Computed values

With r2SCAN, we obtain for FeNi2GaN (P4/mmm, tetragonal) a Drude plasma frequency of 2.81 eV, a r.m.s. Fermi speed of 3.98 ×10⁵ m/s, an electrical resistivity times electron MFP of 25.4 ×10⁻¹⁶ Ω m², a lowest Drude plasma frequency of 2.74 eV, a Drude plasma energy (maximum over directions) of 2.94 eV and a ρ0λ along the best axis of 21.8 ×10⁻¹⁶ Ω m².
With r2SCAN+rVV10, we obtain for Cs4NaCuO2Se (P4/mmm) a mh (∥ ab) of 2.2 m_0.
Calculations on Na3ScSb2Se6 (C2/m, monoclinic) with HSE06 yield a calculated electronic band gap of 1.71 eV.
With r2SCAN, we obtain for Pa2O2Se (P-3m1, trigonal) a DOS at the Fermi level of 0.71 per eV per atom.
With r2SCAN+rVV10, we obtain for Cs4Cu2BiAs (Amm2, orthorhombic) a mean atomic volume of 36.9 Å³ per atom.
With r2SCAN, we obtain for Y2Zn2Te (P-6m2, hexagonal) an E_form of -0.90 eV/atom.
With r2SCAN+rVV10 shifted to the HSE06 gap, we obtain for CsScTeSe (R3m, rhombohedral) a calculated excess of the optical onset over the energy gap of 0.61 eV, an absorption threshold for vertical transitions at α = 10 μm⁻¹ of 2.30 eV, a linear absorption coefficient (direct transitions, 589 nm) of 0.00 per μm and a photovoltaic efficiency limit of a 0.5 μm film from direct optical transitions of 12.7 %.
Calculations on ordered Ba0.5Ca0.5B6 (Fm-3m, cubic) with r2SCAN yield an ε″ (interband, 3 eV) of 5.9 and an ε″ (interband, 5 eV) of 8.3.
Calculations on NaCoCl4 (P-1, triclinic) with r2SCAN+U yield an electron effective mass along a direction 6° from [100] of 8.3 m_0 and a conduction-band effective mass at 18° from [111] of 11 m_0.
Calculations on In4GeSe4 (Pa-3, cubic) with r2SCAN+rVV10 yield an energy separation ΔE to the next valence band of 0.00 eV.
Calculations on BaMg9Ag2 (I4_1/amd, tetragonal) with r2SCAN yield an E_form of -0.14 eV/atom.
With r2SCAN+rVV10, we obtain for La6Rh2IrTe3 (C2/m, monoclinic) a mean atomic volume of 29.9 Å³ per atom.
With r2SCAN, we obtain for TbCuGe (P6_3mc, hexagonal) an absorption cross section per unit volume of a small sphere in water from 400 to 700 nm of 20 μm²/μm³ and an absorption cross section per unit volume of a small sphere in water from 700 to 1350 nm of 3.3 μm²/μm³.
Calculations on Ni2MnIrO8 (Cmmm, orthorhombic) with r2SCAN+U yield a L* of 64, an a* value of 2, a CIELAB b* of 9 and a colour coordinate C* (CIELAB) of 9.
Calculations on C16H16O14U (P-1, triclinic) with r2SCAN+rVV10 yield a 45 component of the elastic stiffness tensor in Voigt notation of -4.3 GPa, a 46 component of the elastic stiffness tensor in Voigt notation of 2.9 GPa and a 56 component of the elastic stiffness tensor in Voigt notation of -0.4 GPa.
With r2SCAN, we obtain for ScHf4Rh5 (P4/mmm, tetragonal) an E_form of -0.92 eV/atom.